Relaxed structures from a DFT study of S on Au's site at the 1/2⟨110⟩ 60° dislocation in Au (Fm-3m)

They can include metastable forms and reference structures, such as a clean host or a free molecule. Learned potentials proposed many of the starting structures, and made any amorphous part.

The defect in the dipole's cell (Au629S), relaxed in PBEsol with the first 423 atoms held:
630
Lattice="43.9403 0 -0.7218 1.2405 28.2963 0.7132 0 0 8.6613" pbc="T T T"
Au 36.045 0.956 -0.277
Au 20.598 1.246 -0.286
Au 32.586 3.256 -0.284
Au 22.343 3.484 -0.265
Au 42.462 10.467 -0.264
Au 44.093 12.923 -0.321
Au 37.706 3.279 -0.156
Au 29.203 5.614 -0.243
Au 34.266 5.583 -0.192
Au 24.117 5.735 -0.234
Au 30.933 7.942 -0.177
Au 25.957 8.037 -0.189
Au 40.888 8.031 -0.162
Au 37.557 10.347 -0.157
Au 39.202 12.779 -0.186
Au 40.848 15.215 -0.201
Au 42.473 17.647 -0.219
Au 41.219 1.049 -0.068
Au 39.33 5.637 -0.109
Au 35.922 7.942 -0.146
Au 42.842 3.41 -0.025
Au 3.418 10.666 0.269
Au 1.867 8.208 0.388
Au 1.799 15.387 0.369
Au 20.11 27.293 0.397
Au 40.818 26.998 0.543
Au 42.774 22.468 0.58
Au 0.494 5.775 0.713
Au 44.384 24.811 0.692
Au 2.457 1.239 0.805
Au 4.097 3.591 0.917
Au 7.662 1.351 1.085
Au 18.012 1.334 1.193
Au 12.848 1.4 1.218
Au 35.143 3.259 1.212
Au 24.919 3.391 1.15
Au 19.751 3.582 1.217
Au 31.735 5.588 1.218
Au 26.666 5.664 1.198
Au 21.545 5.822 1.233
Au 5.761 5.899 1.224
Au 43.357 8.107 1.224
Au 40.011 10.398 1.245
Au 41.647 12.837 1.196
Au 43.294 15.285 1.17
Au 38.634 0.983 1.28
Au 9.334 3.659 1.262
Au 14.542 3.7 1.284
Au 36.798 5.597 1.295
Au 16.305 5.97 1.303
Au 33.429 7.931 1.283
Au 28.44 7.978 1.257
Au 38.409 7.977 1.301
Au 23.492 8.119 1.263
Au 18.646 8.322 1.307
Au 41.597 20.023 1.274
Au 43.805 1.14 1.448
Au 40.27 3.332 1.357
Au 41.872 5.698 1.374
Au 11.007 5.981 1.366
Au 9.122 8.33 1.445
Au 13.89 8.419 1.369
Au 20.42 10.669 1.357
Au 15.572 10.831 1.417
Au 10.721 10.801 1.496
Au 12.356 13.234 1.533
Au 17.24 13.196 1.471
Au 18.917 15.545 1.533
Au 4.005 22.616 1.545
Au 2.067 27.171 1.468
Au 5.866 10.718 1.619
Au 7.485 13.149 1.627
Au 9.132 15.587 1.625
Au 14.023 15.634 1.564
Au 10.79 18.008 1.618
Au 15.715 18.008 1.606
Au 7.477 20.34 1.625
Au 12.456 20.394 1.639
Au 9.081 22.722 1.625
Au 5.604 24.982 1.56
Au 7.237 27.334 1.633
Au 4.296 8.295 1.67
Au 4.246 15.476 1.737
Au 5.88 17.917 1.686
Au 2.531 20.204 1.712
Au 17.445 20.357 1.665
Au 14.144 22.739 1.703
Au 10.732 25.063 1.705
Au 0.971 10.565 1.813
Au 2.598 13.026 1.765
Au 0.98 17.745 1.847
Au 15.841 25.058 1.786
Au 12.407 27.382 1.825
Au 17.54 27.356 1.858
Au 41.772 24.726 1.986
Au 43.414 27.073 2.108
Au 1.488 3.501 2.22
Au 3.093 5.848 2.314
Au 5.052 1.319 2.366
Au 36.045 0.956 2.61
Au 20.598 1.246 2.601
Au 10.262 1.38 2.627
Au 32.586 3.256 2.603
Au 22.343 3.484 2.622
Au 6.723 3.623 2.591
Au 29.203 5.614 2.644
Au 42.462 10.467 2.623
Au 44.093 12.923 2.566
Au 44.024 20.101 2.555
Au 15.429 1.388 2.66
Au 37.706 3.279 2.731
Au 11.938 3.695 2.737
Au 17.148 3.66 2.698
Au 34.266 5.583 2.695
Au 24.117 5.735 2.653
Au 18.942 5.908 2.709
Au 30.933 7.942 2.711
Au 35.922 7.942 2.741
Au 25.957 8.037 2.698
Au 40.888 8.031 2.725
Au 21.054 8.219 2.725
Au 37.557 10.347 2.73
Au 39.202 12.779 2.701
Au 40.848 15.215 2.687
Au 42.473 17.647 2.668
Au 41.219 1.049 2.819
Au 39.33 5.637 2.779
Au 8.383 5.939 2.796
Au 13.651 5.997 2.784
Au 11.514 8.386 2.846
Au 16.263 8.397 2.781
Au 22.843 10.556 2.78
Au 17.998 10.77 2.828
Au 42.842 3.41 2.863
Au 13.146 10.839 2.897
Au 19.678 13.114 2.891
Au 14.798 13.238 2.943
Au 1.439 22.538 2.922
Au 3.031 24.902 2.941
Au 6.713 8.3 2.967
Au 8.297 10.752 2.992
Au 9.92 13.196 3.019
Au 11.576 15.624 3.033
Au 16.472 15.608 2.99
Au 18.173 17.963 3.049
Au 6.548 22.679 3.028
Au 4.653 27.264 2.984
Au 5.044 13.1 3.134
Au 6.69 15.538 3.118
Au 8.333 17.971 3.086
Au 13.252 18.023 3.052
Au 4.998 20.283 3.091
Au 9.963 20.378 3.069
Au 14.952 20.387 3.098
Au 11.613 22.74 3.112
Au 8.168 25.039 3.072
Au 3.418 10.666 3.156
Au 3.428 17.845 3.199
Au 16.676 22.719 3.165
Au 18.393 25.019 3.232
Au 13.289 25.069 3.204
Au 9.827 27.364 3.191
Au 1.867 8.208 3.275
Au 1.799 15.387 3.256
Au 20.11 27.293 3.284
Au 14.975 27.384 3.3
Au 40.818 26.998 3.43
Au 42.774 22.468 3.467
Au 0.494 5.775 3.6
Au 44.384 24.811 3.579
Au 2.457 1.239 3.692
Au 4.097 3.591 3.804
Au 7.662 1.351 3.972
Au 24.919 3.391 4.037
Au 18.012 1.334 4.08
Au 12.848 1.4 4.105
Au 35.143 3.259 4.099
Au 19.751 3.582 4.104
Au 9.334 3.659 4.149
Au 31.735 5.588 4.105
Au 26.666 5.664 4.085
Au 21.545 5.822 4.12
Au 5.761 5.899 4.111
Au 28.44 7.978 4.144
Au 43.357 8.107 4.111
Au 40.011 10.398 4.132
Au 41.647 12.837 4.083
Au 43.294 15.285 4.057
Au 38.634 0.983 4.167
Au 40.27 3.332 4.244
Au 14.542 3.7 4.171
Au 36.798 5.597 4.182
Au 16.305 5.97 4.191
Au 33.429 7.931 4.17
Au 38.409 7.977 4.188
Au 23.492 8.119 4.15
Au 18.646 8.322 4.194
Au 20.42 10.669 4.245
Au 41.597 20.023 4.161
Au 43.805 1.14 4.335
Au 41.872 5.698 4.261
Au 11.007 5.981 4.253
Au 9.122 8.33 4.332
Au 13.89 8.419 4.257
Au 15.572 10.831 4.304
Au 10.721 10.801 4.383
Au 12.356 13.234 4.42
Au 17.24 13.196 4.358
Au 18.917 15.545 4.42
Au 4.005 22.616 4.433
Au 5.604 24.982 4.447
Au 2.067 27.171 4.355
Au 5.866 10.718 4.506
Au 7.485 13.149 4.514
Au 9.132 15.587 4.512
Au 14.023 15.634 4.451
Au 10.79 18.008 4.505
Au 15.715 18.008 4.493
Au 7.477 20.34 4.512
Au 12.456 20.394 4.526
Au 9.081 22.722 4.512
Au 7.237 27.334 4.52
Au 4.296 8.295 4.557
Au 4.246 15.476 4.624
Au 5.88 17.917 4.573
Au 2.531 20.204 4.599
Au 17.445 20.357 4.552
Au 14.144 22.739 4.59
Au 10.732 25.063 4.592
Au 0.971 10.565 4.7
Au 2.598 13.026 4.652
Au 0.98 17.745 4.734
Au 15.841 25.058 4.673
Au 12.407 27.382 4.712
Au 17.54 27.356 4.746
Au 41.772 24.726 4.873
Au 43.414 27.073 4.996
Au 1.488 3.501 5.107
Au 3.093 5.848 5.201
Au 5.052 1.319 5.253
Au 44.024 20.101 5.442
Au 36.045 0.956 5.497
Au 20.598 1.246 5.488
Au 10.262 1.38 5.514
Au 15.429 1.388 5.547
Au 32.586 3.256 5.49
Au 22.343 3.484 5.51
Au 6.723 3.623 5.478
Au 29.203 5.614 5.531
Au 24.117 5.735 5.54
Au 42.462 10.467 5.51
Au 44.093 12.923 5.453
Au 37.706 3.279 5.618
Au 11.938 3.695 5.624
Au 17.148 3.66 5.586
Au 34.266 5.583 5.582
Au 18.942 5.908 5.596
Au 30.933 7.942 5.598
Au 35.922 7.942 5.628
Au 25.957 8.037 5.586
Au 40.888 8.031 5.612
Au 21.054 8.219 5.612
Au 37.557 10.347 5.617
Au 39.202 12.779 5.588
Au 40.848 15.215 5.574
Au 42.473 17.647 5.555
Au 41.219 1.049 5.706
Au 39.33 5.637 5.666
Au 8.383 5.94 5.683
Au 13.651 5.997 5.671
Au 11.514 8.386 5.733
Au 16.263 8.397 5.668
Au 22.843 10.556 5.667
Au 17.998 10.77 5.715
Au 42.842 3.41 5.75
Au 13.145 10.839 5.784
Au 19.678 13.114 5.778
Au 14.798 13.238 5.83
Au 1.439 22.538 5.809
Au 3.031 24.902 5.828
Au 6.713 8.3 5.855
Au 8.297 10.752 5.879
Au 9.92 13.196 5.906
Au 11.576 15.624 5.92
Au 16.472 15.608 5.877
Au 13.252 18.023 5.939
Au 18.173 17.963 5.936
Au 6.548 22.679 5.916
Au 4.653 27.264 5.871
Au 3.418 10.666 6.043
Au 5.044 13.1 6.021
Au 6.69 15.538 6.005
Au 8.333 17.971 5.973
Au 4.998 20.283 5.978
Au 9.963 20.378 5.956
Au 14.952 20.387 5.985
Au 11.613 22.74 5.999
Au 8.168 25.039 5.959
Au 1.799 15.387 6.143
Au 3.428 17.845 6.086
Au 16.676 22.719 6.052
Au 18.393 25.019 6.119
Au 13.289 25.069 6.091
Au 9.827 27.364 6.078
Au 1.867 8.208 6.162
Au 20.11 27.293 6.171
Au 14.975 27.384 6.187
Au 40.818 26.998 6.317
Au 42.774 22.468 6.354
Au 0.494 5.775 6.487
Au 44.384 24.811 6.466
Au 2.457 1.239 6.579
Au 4.097 3.591 6.692
Au 7.662 1.351 6.859
Au 24.919 3.391 6.925
Au 43.294 15.285 6.944
Au 18.012 1.334 6.968
Au 12.848 1.4 6.992
Au 35.143 3.259 6.987
Au 19.751 3.582 6.991
Au 9.334 3.659 7.037
Au 31.735 5.588 6.992
Au 26.666 5.664 6.973
Au 21.545 5.822 7.007
Au 5.761 5.899 6.998
Au 28.44 7.978 7.031
Au 23.492 8.119 7.038
Au 43.357 8.107 6.999
Au 40.011 10.398 7.019
Au 41.647 12.837 6.971
Au 41.597 20.023 7.048
Au 38.634 0.983 7.053
Au 40.27 3.332 7.131
Au 14.542 3.7 7.058
Au 36.798 5.597 7.069
Au 41.872 5.698 7.149
Au 11.007 5.981 7.14
Au 16.305 5.97 7.078
Au 33.429 7.931 7.057
Au 38.409 7.977 7.075
Au 18.646 8.322 7.081
Au 13.89 8.419 7.144
Au 20.42 10.669 7.131
Au 43.805 1.14 7.223
Au 9.122 8.33 7.219
Au 15.572 10.831 7.191
Au 17.24 13.196 7.245
Au 2.067 27.171 7.242
Au 10.721 10.801 7.27
Au 12.356 13.234 7.307
Au 18.917 15.545 7.307
Au 14.023 15.634 7.338
Au 4.005 22.616 7.32
Au 5.604 24.982 7.334
Au 4.296 8.295 7.444
Au 5.866 10.718 7.393
Au 7.485 13.149 7.402
Au 9.132 15.587 7.399
Au 10.79 18.008 7.392
Au 15.715 18.008 7.38
Au 7.477 20.34 7.399
Au 12.456 20.394 7.413
Au 17.445 20.357 7.439
Au 9.081 22.722 7.399
Au 7.237 27.334 7.407
Au 2.598 13.026 7.539
Au 4.246 15.476 7.511
Au 5.88 17.917 7.461
Au 2.531 20.204 7.486
Au 14.144 22.739 7.477
Au 10.732 25.063 7.479
Au 0.971 10.565 7.586
Au 0.98 17.745 7.621
Au 15.841 25.058 7.56
Au 12.407 27.382 7.599
Au 17.54 27.356 7.633
Au 41.772 24.726 7.76
Au 43.414 27.073 7.883
Au 1.488 3.502 7.994
Au 5.052 1.319 8.14
Au 3.093 5.848 8.088
Au 44.024 20.101 8.33
Au 10.262 1.38 8.401
Au 15.429 1.388 8.434
Au 6.723 3.623 8.365
Au 11.938 3.695 8.511
Au 17.148 3.66 8.472
Au 18.942 5.908 8.483
Au 21.054 8.219 8.499
Au 8.383 5.939 8.569
Au 13.651 5.997 8.558
Au 11.514 8.386 8.62
Au 16.263 8.397 8.555
Au 22.843 10.556 8.554
Au 17.998 10.77 8.602
Au 6.713 8.3 8.741
Au 13.146 10.839 8.671
Au 19.678 13.114 8.665
Au 14.798 13.238 8.717
Au 1.439 22.538 8.695
Au 3.031 24.902 8.715
Au 8.297 10.752 8.766
Au 9.92 13.196 8.793
Au 11.576 15.624 8.807
Au 16.472 15.608 8.764
Au 13.252 18.023 8.826
Au 18.173 17.963 8.823
Au 9.963 20.378 8.843
Au 6.548 22.679 8.802
Au 8.168 25.039 8.846
Au 4.653 27.264 8.757
Au 5.044 13.1 8.908
Au 6.69 15.538 8.892
Au 8.333 17.971 8.86
Au 4.998 20.283 8.865
Au 14.952 20.387 8.872
Au 11.613 22.74 8.886
Au 16.676 22.719 8.939
Au 3.428 17.845 8.973
Au 18.393 25.019 9.006
Au 13.289 25.069 8.977
Au 9.827 27.364 8.965
Au 14.975 27.384 9.074
Au 30.894 0.939 -0.374
Au 25.764 1.049 -0.359
Au 27.484 3.314 -0.306
Au 32.638 10.305 -0.127
Au 27.72 10.376 -0.126
Au 29.421 12.729 -0.066
Au 34.319 12.698 -0.105
Au 35.975 15.123 -0.091
Au 37.594 17.565 -0.061
Au 24.539 12.891 -0.037
Au 31.097 15.092 -0.016
Au 26.216 15.229 0.034
Au 32.739 17.482 0.029
Au 39.178 20.012 -0.031
Au 21.355 15.453 0.073
Au 27.916 17.6 0.097
Au 23.057 17.79 0.142
Au 34.366 19.946 0.081
Au 32.423 22.344 0.134
Au 37.516 22.376 0.134
Au 24.843 20.13 0.197
Au 19.928 20.299 0.222
S 29.857 20.453 0.173
Au 26.86 22.437 0.223
Au 28.701 24.671 0.227
Au 33.979 24.661 0.198
Au 21.745 22.604 0.272
Au 39.158 24.697 0.329
Au 23.517 24.865 0.305
Au 30.443 26.925 0.267
Au 35.618 26.954 0.303
Au 25.272 27.1 0.325
Au 33.463 0.944 1.099
Au 28.335 0.97 1.069
Au 23.185 1.144 1.118
Au 30.035 3.27 1.138
Au 30.175 10.324 1.316
Au 35.101 10.314 1.308
Au 25.276 10.456 1.324
Au 36.761 12.733 1.304
Au 38.409 15.168 1.304
Au 40.025 17.599 1.316
Au 31.869 12.695 1.361
Au 26.979 12.8 1.392
Au 22.109 13.006 1.426
Au 28.655 15.15 1.448
Au 33.539 15.088 1.394
Au 35.166 17.524 1.428
Au 23.786 15.34 1.498
Au 30.315 17.507 1.497
Au 36.763 19.983 1.487
Au 25.482 17.674 1.561
Au 20.62 17.886 1.599
Au 31.967 19.895 1.552
Au 27.267 20.004 1.591
Au 34.935 22.348 1.577
Au 31.338 24.598 1.628
Au 22.396 20.22 1.658
Au 29.496 22.396 1.701
Au 40.117 22.414 1.693
Au 24.295 22.521 1.697
Au 19.207 22.672 1.725
Au 36.56 24.672 1.674
Au 26.105 24.764 1.716
Au 33.018 26.924 1.713
Au 27.858 27.005 1.731
Au 20.948 24.952 1.776
Au 38.214 26.973 1.836
Au 22.687 27.204 1.808
Au 30.896 0.94 2.513
Au 25.766 1.046 2.53
Au 27.483 3.315 2.58
Au 32.639 10.301 2.757
Au 27.72 10.376 2.761
Au 29.42 12.728 2.819
Au 34.318 12.699 2.782
Au 35.974 15.127 2.795
Au 37.591 17.567 2.826
Au 24.541 12.892 2.852
Au 31.099 15.08 2.874
Au 26.218 15.229 2.92
Au 32.742 17.482 2.914
Au 39.173 20.014 2.859
Au 21.355 15.452 2.961
Au 27.902 17.565 2.974
Au 23.057 17.788 3.028
Au 29.61 19.9 3.039
Au 34.348 19.937 2.959
Au 32.25 22.325 3.02
Au 37.509 22.377 3.023
Au 24.838 20.122 3.084
Au 19.929 20.298 3.11
Au 26.886 22.416 3.106
Au 33.94 24.629 3.084
Au 28.708 24.673 3.121
Au 21.745 22.603 3.161
Au 39.153 24.697 3.216
Au 23.519 24.864 3.192
Au 30.444 26.929 3.152
Au 35.607 26.944 3.191
Au 25.273 27.099 3.213
Au 33.462 0.94 3.986
Au 28.334 0.97 3.957
Au 23.186 1.143 4.004
Au 30.034 3.27 4.025
Au 30.174 10.324 4.203
Au 35.101 10.312 4.195
Au 25.275 10.452 4.211
Au 31.873 12.68 4.247
Au 36.761 12.734 4.191
Au 38.408 15.17 4.191
Au 40.025 17.599 4.202
Au 26.976 12.793 4.279
Au 22.109 13.005 4.313
Au 28.653 15.137 4.341
Au 33.539 15.093 4.281
Au 35.167 17.523 4.319
Au 23.786 15.339 4.385
Au 30.326 17.484 4.394
Au 31.985 19.912 4.444
Au 36.745 19.986 4.372
Au 34.887 22.338 4.448
Au 25.482 17.672 4.451
Au 20.623 17.887 4.487
Au 27.239 20.019 4.505
Au 22.398 20.221 4.548
Au 29.575 22.35 4.517
Au 31.333 24.615 4.528
Au 40.115 22.414 4.579
Au 24.307 22.519 4.58
Au 19.206 22.673 4.612
Au 36.543 24.662 4.558
Au 26.105 24.755 4.6
Au 33.018 26.919 4.598
Au 27.861 26.994 4.618
Au 20.95 24.952 4.663
Au 38.207 26.969 4.721
Au 22.687 27.204 4.695
Au 30.893 0.94 5.399
Au 25.766 1.045 5.413
Au 27.483 3.316 5.468
Au 32.638 10.3 5.648
Au 27.719 10.375 5.65
Au 29.42 12.724 5.709
Au 34.318 12.697 5.666
Au 24.541 12.893 5.738
Au 35.974 15.125 5.684
Au 37.592 17.567 5.713
Au 39.172 20.012 5.739
Au 31.099 15.075 5.751
Au 26.218 15.231 5.807
Au 21.355 15.453 5.848
Au 32.742 17.484 5.807
Au 27.9 17.57 5.875
Au 23.06 17.791 5.918
Au 29.611 19.903 5.911
Au 34.355 19.936 5.865
Au 32.246 22.325 5.919
Au 37.514 22.376 5.905
Au 24.847 20.126 5.978
Au 19.929 20.299 5.997
Au 26.884 22.415 5.999
Au 21.747 22.604 6.045
Au 33.939 24.627 5.969
Au 28.707 24.672 5.997
Au 30.444 26.924 6.043
Au 39.156 24.697 6.102
Au 23.519 24.865 6.078
Au 35.607 26.942 6.078
Au 25.272 27.1 6.099
Au 28.336 0.969 6.842
Au 33.462 0.943 6.871
Au 23.185 1.144 6.892
Au 30.034 3.27 6.912
Au 30.175 10.323 7.092
Au 35.101 10.313 7.082
Au 25.275 10.455 7.098
Au 31.87 12.693 7.136
Au 36.761 12.732 7.077
Au 38.409 15.168 7.078
Au 40.026 17.599 7.09
Au 26.977 12.799 7.167
Au 22.11 13.007 7.2
Au 28.653 15.145 7.231
Au 33.539 15.085 7.166
Au 35.167 17.521 7.209
Au 23.788 15.344 7.271
Au 30.317 17.493 7.288
Au 25.485 17.68 7.343
Au 31.97 19.893 7.328
Au 36.765 19.982 7.259
Au 34.937 22.345 7.317
Au 29.509 22.393 7.34
Au 20.621 17.887 7.373
Au 27.286 20.01 7.422
Au 22.398 20.221 7.433
Au 31.337 24.596 7.428
Au 36.561 24.67 7.443
Au 40.119 22.414 7.468
Au 24.295 22.523 7.465
Au 19.208 22.672 7.498
Au 26.105 24.764 7.482
Au 20.949 24.952 7.55
Au 33.016 26.923 7.483
Au 27.857 27.005 7.506
Au 38.215 26.972 7.607
Au 22.686 27.204 7.582
